Simulation summary

Rb2RhNp3O12 in P-1 by hybrid DFT (HSE06) → theoretical direct gap Eg^dir 1.53 eV
Zn3CoO4 in Pmn21 by hybrid DFT (HSE06) → theoretical direct gap Eg^dir 2.22 eV
CdGe(PO4)2 in C2/m by hybrid DFT (HSE06) → theoretical direct gap Eg^dir 5.24 eV, theoretical Eg^SOC 4.87 eV
Ti3TeI4Br3 in P3m1 by hybrid DFT (HSE06) → theoretical direct gap Eg^dir 2.13 eV, theoretical Eg^SOC 1.92 eV
K2USb2S6 in C2/m by hybrid DFT (HSE06) → theoretical direct gap Eg^dir 2.28 eV
C7H8MnN4O3 in P-1 by hybrid DFT (HSE06) → theoretical direct gap Eg^dir 3.30 eV
BiMn2InO6 in R3 by hybrid DFT (HSE06) → theoretical direct gap Eg^dir 1.50 eV, theoretical Eg^SOC 1.09 eV
FrK2TaTe4 in I-42m by r2SCAN+rVV10 → theoretical direct gap Eg^dir 1.48 eV, theoretical Eg^SOC 1.38 eV, theoretical lowest direct energy gap with spin–orbit effects 1.38 eV